First-principles data

r²SCAN+rVV10 gives monoclinic As2Te3(201) on a tetragonal ZnIn2Te4(100) substrate a separation work of 0.28 J m⁻², a shortest nearest-neighbor distance across the interface of 2.84 Å and an interface dipole Δ of -0.44 eV.

r²SCAN+rVV10 predicts that Ag(001) on RuSi(110) (caesium chloride structure) has an ideal work of separation (W_sep) of 2.36 J m⁻², a work of adhesion (capped at twice the metal surface energy) of 2.36 J m⁻², a wetting angle θ of 35 degrees and an interfacial spacing d of 2.28 Å.

r²SCAN+rVV10 predicts that Cmcm V2B3(111) on P-3m1 Sb2Te(0001) has a separation work of 1.26 J m⁻², a shortest nearest-neighbor distance across the interface of 2.24 Å and a contact potential difference of 0.52 eV.

r²SCAN+rVV10 predicts that Au(111) on HfN(001) (rock salt structure) has an ideal work of separation (W_sep) of 2.79 J m⁻², a wetting angle θ of 0 degrees and an interfacial spacing d of 2.56 Å.